r2SCAN+D4 run on K4HClBr2 (space group P2/m), O substituting for Cl, 1 in 4 finished: net spin moment of the cell = 1 μB
r²SCAN run on TiCo8 (space group I4/mmm), (101) surface, 9.5 Å film (remark: doubtful) finished: net magnetic moment = 1.44 μB/atom
HISS run on orthorhombic CdHg2Zn2Se5 (space group Imm2), (010) face, slab thickness = 6.3 Å finished: ionization energy = 6.07 eV
r²SCAN run on trigonal Sc3As2S (space group P-3m1), (10-10) face, slab thickness = 6.5 Å finished: mean distance to the nearest neighbour = 2.527 Å, distance between the film's outermost nuclei = 5.545 Å, shortest distance between two atoms = 2.466 Å
HSE run on trigonal Cd3HgS2Te2 (space group P3m1), (11-20) face, slab thickness = 10.9 Å finished: theoretical band gap = 1.74 eV
HSE run on tetragonal K4InBr5 (space group I4/m) finished: formation energy = -1.69 eV/atom
HISS+SOC run on hexagonal RbScTe2 (space group P63/mmc), (11-20) face, slab thickness = 6.4 Å finished: theoretical band gap = 1.95 eV
GGA-PBEsol run on triclinic Zn4SnGeSi2As8 (space group P1) finished: formation energy = -0.10 eV/atom
v2-sregTM run on triclinic Sr3Ga8 (space group P-1), point defect V_Sr[0] (14-fold site), 44 atoms/cell finished: density of states within about 0.4 eV of the Fermi level = 0.411 states/eV per atom
r2SCAN+D4 run on orthorhombic In3Al2AsSb4 (space group Imm2), point defect V_Al[0] (next to 2 As and 2 Sb), 30-atom cell, chemical potentials of the pure elements (remark: doubtful: it includes the strain energy of another functional's geometry) finished: formation energy = 3.24 eV
r²SCAN run on monoclinic Ca2ZnGa6 (space group C2/m) finished: density of states within about 0.2 eV of the Fermi level = 0.304 states/eV per atom
PET-OMAD-S (machine-learned potential) run on monoclinic Ca3Ga4Al2 (space group C2/m), point defect C_i[0], 27-atom cell, chemical potentials of the pure elements finished: formation energy = 1.63 eV
r²SCAN run on tetragonal SrPd2SiAs (space group I4mm), point defect Pd_i[0], 25 atoms/cell finished: density of states within about 0.4 eV of the Fermi level = 0.428 states/eV per atom
r²SCAN run on Zr2CuSi4 (space group Cmcm), (001) surface, 5.5 Å film finished: work function = 4.34 eV
vdW-DF-cx run on rhombohedral BaTiF6 (space group R-3m), (11-20) face, slab thickness = 7.4 Å finished: ionization energy = 9.02 eV
r²SCAN run on trigonal RbAgSiF6 (space group P312), point defect He_i[0], 27 atoms/cell finished: largest shift of a host atom = 0.174 Å